Calculated properties

[r²SCAN+SOC] tetragonal V2LaSi2C (space group P4/mmm), substitutional Pb on the Si site, site fraction 1/8: substitution energy E_sub = 1.69 eV